Computed values

Q: What does LAK on r2SCAN geometries give for an O atom (bonded to 3 Ga; 2.25 Å from the defect) at interstitial H (charge -1; as a hydroxyl; nearest metals Ga at 2.4 Å, Ga at 2.5 Å, Ga at 2.8 Å, Ga at 3.0 Å and Ga at 3.2 Å) in amorphous gallium-zinc oxide (5:1 Ga:Zn) (remark: such values missed their lab check; a learned potential made the glass; metals trap two of the electrons; includes a lasting rearrangement of the glass)?
A: The nuclear quadrupole coupling constant C_Q of ¹⁷O is 4.24 MHz.

Q: What does harmonic transition-state theory on r2SCAN+rVV10//rev-vdW-DF2 give for the reaction Rh(acac)(cod)* → Rh(CH3C(O)CHC(CH2)O)(cod)* + H* on Rh(111) precovered with 10.2 Si per nm² (1.57 nm² cell, acac: acetylacetonate, cod: 1,5-cyclooctadiene) (remark: the same calculation in rev-vdW-DF2 missed its lab check on clean surfaces' barriers; a bond is so stretched that an adsorbate may be little more than its pieces; an adsorbed state may be short-lived; the slab's lower magnetic state isn't used; may be too fast, as any rise to the separated fragments isn't counted)?
A: The decadic logarithm of the forward rate coefficient in s⁻¹ at 200 °C is 1.0, the decadic logarithm of the forward rate coefficient in s⁻¹ at 300 °C is 3.1 and the decadic logarithm of the forward rate coefficient in s⁻¹ at 400 °C is 4.6.

Q: What does r2SCAN ΔSCF on r2SCAN+rVV10 geometries give for an F atom (in F5W; bonded to W, and to Hf of the surface; F-W 2.13 Å, F-surface Hf 2.17 Å) of the adsorbed product of the step WF6 → WF5* + F* on pristine (-111) facet of m-HfO2 (coverage 0.76 per nm²) (remark: not checked against measurements; the product may have lower forms)?
A: The E_B(F 1s) − E_B(F 1s, F bonded to W in WF6 gas) is -3.01 eV, the initial-state contribution to the fluorine 1s chemical shift from fluorine bonded to tungsten in WF6 vapour is -1.66 eV and the screening contribution to the F 1s binding energy shift with respect to F bound to W in gaseous WF6 is -1.35 eV.

Q: What does DFT-r2SCAN give for P-doped InGaZnO4 (R3m, 11.1% of Ga sites substituted, 1.4×10²¹ cm⁻³) (crystal with Ga and Zn in separate layers, periodic array of neutral dopants, at the undoped r2SCAN lattice, site symmetry m, no spin-orbit coupling) (remark: the same calculation in HSE06 missed its lab check; another form is close in energy, and other methods may prefer it)?
A: The optical effective mass along the c axis (undoped host, rigid bands, same electron concentration) is 1.01 mₑ and the rigid-band optical mass m*_opt perpendicular to c of the undoped crystal at matched electron density is 0.540 mₑ.